Simulation summary

| Crystal | Space group | Case | Functional | Remark | Result | lab value |
|---|---|---|---|---|---|---|
| CrMn2Pt | P4/mmm | - | PET-OMat-S (machine-learned potential) | - | formation energy -0.21 eV/atom | - |
| ScInAl2N4 | C2/m | - | TM | doubtful | hole effective mass (harmonic mean over directions) 0.536 mₑ | - |
| In6P5As | Pmm2 | neutral P vacancy (site 1 of 3), 24-atom cell | GGA-PBEsol | doubtful | net μ_spin per cell 0.200 Bohr magnetons; highest spin magnetic moment among all atomic sites 0.019 Bohr magnetons | - |
| Na2LiRhH6 | Fm-3m, #225 | - | GGA-PBEsol | - | G_Hill 34.11 GPa; E_VRH 81.01 GPa; single-crystal elastic constant C11 84.12 GPa; single-crystal elastic constant C12 22.73 GPa; single-crystal elastic constant C44 36.60 GPa; ν (Hill average) 0.187 | - |
| RuPt | R-3m, #166 | (10-11)-oriented surface, slab thickness = 7.0 Å | r²SCAN | - | mean nearest-neighbour (NN) spacing 2.616 Å; film thickness t from the outermost nuclear positions 6.202 Å; shortest interatomic distance 2.537 Å | - |
| Mg4Zn3 | P6/mmm, #191 | substitutional Cd impurity at the Mg site (14-fold site), on 1 of 24 sublattice sites | r²SCAN | - | lattice parameter a 5.144 Å; lattice parameter c 5.567 Å; mean dopant-site bond length (CN = 14) 3.070 Å; volume change per atom -0.190 % | - |
| LaBS3 | P2_1/m, #11 | (100)-oriented surface, slab thickness = 15.1 Å | HISS | - | conduction band minimum below the vacuum level 3.59 eV | - |
| MgYAuAg | F-43m, #216 | (110)-oriented surface, slab thickness = 9.7 Å | GGA-PBEsol | - | mean nearest-neighbour (NN) spacing 2.856 Å; film thickness t from the outermost nuclear positions 7.404 Å; shortest interatomic distance 2.787 Å | - |
| HfCuAl5 | P4/mmm, #123 | neutral Hf vacancy defect, 28-site supercell | HSE | - | density of states within about 0.4 eV of the Fermi energy 0.312 states/eV per atom | - |
| ZrTiVSe6 | Cm, #8 | - | PBEsol+SOC | - | magnetization M 0.13 μB per atom | - |
| Ca2PtPd3Si4 | C222, #21 | substitutional Ge impurity at the Si site (site 3 of 3), on 1 of 12 sublattice sites | GGA-PBEsol | - | substitutional energy 0.29 eV | - |
| Sr2PdZn3Ga4 | C222, #21 | substitutional Al impurity at the Ga site (site 2 of 3), on 1 of 12 sublattice sites | HSE | - | density of states within about 0.4 eV of the Fermi energy 0.347 states/eV per atom | - |
| SrPtZn | P6_3/mmc, #194 | substitutional In impurity at the Zn site, on 1 of 8 sublattice sites | GGA-PBEsol | doubtful | density of states within about 0.4 eV of the Fermi energy 0.380 states/eV per atom | - |
| VNi3Se4 | P-43m, #215 | - | r2SCAN-L | - | density of states within about 0.4 eV of the Fermi energy 0.887 states/eV per atom | - |
| scandium(III) selenide (Sc2Se3) | R-3m, #166 | atomically thin sheet, number of layers: 2 | sX-LDA | - | theoretical E_gap 2.03 eV | bulk Sc2Se3 (Fddd): band gap = 2.13 eV |
| Cs2BaCd2Se4 | C2/m | Sb substituting for Se (3-fold site), 1 in 12 | SevenNet-l3i5 (machine-learned potential) | - | substitutional energy 1.66 eV | - |
| BaMgInGa3 | P3m1, #156 | - | SOGGA11 | - | density of states within about 0.4 eV of the Fermi energy 0.501 states/eV per atom; mixing energy relative to BaMgGa4 and BaMgIn4 in the P6/mmm structure 20.03 meV/atom | - |
| Sr4Mg3 | I4/mmm | - | r²SCAN | - | lattice parameter a 4.071 Å; lattice parameter c 33.92 Å; ρ 2.501 g/cm³; mean nearest-neighbour (NN) spacing 3.518 Å; shortest interatomic distance 3.238 Å | - |
| Cs2TiBr5I | I4mm, #107 | - | GGA-PBEsol | - | formation energy -1.63 eV/atom | - |
| IrBiSe | P2_13, #198 | substitutional Pb impurity at the Bi site, on 1 of 8 sublattice sites | r²SCAN | - | lattice parameter a 6.343 Å; mean dopant-site bond length (CN = 4) 2.743 Å; volume change per atom -0.072 % | - |
| NbW3Al2N6 | P1, #1 | - | HSE | - | density of states within about 0.4 eV of the Fermi energy 0.279 states/eV per atom | - |
| ordered Ge0.6Si0.4 | I4_1/amd, #141 | (001)-oriented surface, 7.0 Å thick hydrogen-passivated film | optPBE-vdW | - | conduction band minimum below the vacuum level 3.40 eV | - |
| LaYPt2 | Amm2, #38 | (010)-oriented surface, slab thickness = 7.6 Å | HISS | - | theoretical E_gap 0.00 eV | - |
| phi-AgIn2 | I4/mcm | Na substituting for Ag, 25% Na | r²SCAN | - | density of states within about 0.4 eV of the Fermi energy 0.361 states/eV per atom | - |
| CsGaP | Immm, #71 | - | HSE | doubtful | theoretical E_gap 0.44 eV | - |
| In5Se6 | C2/m, #12 | substitutional Cl impurity at the Se site (site 2 of 2), 5.56% Cl-doped | LDA | - | density of states within about 0.4 eV of the Fermi energy 0.249 states/eV per atom | - |
| TiHf2NbO8 | Pmm2, #25 | substitutional Zr impurity at the Hf site (site 2 of 2), on 1 of 4 sublattice sites | GGA-PBEsol | - | density of states within about 0.4 eV of the Fermi energy 0.145 states/eV per atom | - |
| K4Ta3BiO12 | Im-3m, #229 | neutral Ne in an interstitial position, 40-site supercell | r²SCAN | - | maximum atomic displacement in the host lattice 0.294 Å | - |
| Nb2TiMoC4 | I-4m2, #119 | (100)-oriented surface, slab thickness = 11.0 Å | HSE | - | workfunction 3.73 eV | - |
| Fr2MgF4 | I4/mmm, #139 | (100)-oriented surface, slab thickness = 4.2 Å | r²SCAN | - | conduction band minimum below the vacuum level 0.75 eV | - |
| IrPdGe2 | Pmn2_1, #31 | (100)-oriented surface, slab thickness = 5.4 Å | HSE | - | density of states within about 0.2 eV of the Fermi energy 0.290 states/eV per atom | - |
| LaAuAs | P3m1, #156 | - | PET-OMAD-S (machine-learned potential) | - | single-crystal elastic constant C44 41.73 GPa; ν (Hill average) 0.337; vL (polycrystal) 3.604 km/s; polycrystalline transverse sound velocity 1.786 km/s; θD from elastic constants 208.9 K | - |